DFT results

1. ZnY2ScN [P4/mmm]: sX-LDA computed band gap 0.00 eV